First-principles data

[scalar-relativistic PBE0] isolated neutral B–Ir diatomic system, head-on impact, CM-frame energies, lowest electronic state obtained (remark: not checked against measurements; lacks spin-orbit coupling, which matters here): distance of closest approach (at 1 eV) = 1.319 Å, distance of closest approach (at 3 eV) = 1.276 Å, distance of closest approach (at 10 eV) = 1.176 Å, distance of closest approach (at 30 eV) = 1.027 Å, distance of closest approach (at 100 eV) = 0.821 Å, distance of closest approach (at 300 eV) = 0.619 Å
[r²SCAN+rVV10 with HSE06 band edges] 2H-molybdenum(IV) telluride, molybdenum-site tantalum, best-case growth conditions for incorporation, μ_Ta = -0.56 eV and μ_Mo = -0.2 eV with the elemental standard states as zero (remark: not checked against measurements): formation energy with Fermi level at valence band top (charge -1) = 0.50 eV, formation energy with Fermi level in mid gap = -0.09 eV
[r²SCAN+rVV10] aniline adsorbed on bare rutile TiO2(110), non-dissociative adsorption, θ = 0.87 nm⁻²: shortest bond from adsorbate N to surface Ti = 2.30 Å, shortest hydrogen bond (N-H···O, from the adsorbate's H to the acceptor) = 2.13 Å, largest change in C-N bond length on adsorption = 0.040 Å, largest change in N-H bond length on adsorption = 0.017 Å
[PBEsol on r²SCAN+rVV10 geometries] anatase cell of 8 TiO₂ units in which aluminum replaces 2 of the titanium atoms and 1 oxygen atom is missing, space group P1̄, single quasi-random configuration, relaxed stress-free cell, referred to ideal anatase axes with a ≤ b (remark: not checked against measurements; the anatase cell is partly reconstructed): mean Born effective charge of O along a = -2.50 e, mean Born effective charge of O along b = -2.43 e, mean Born effective charge of O along c = -2.47 e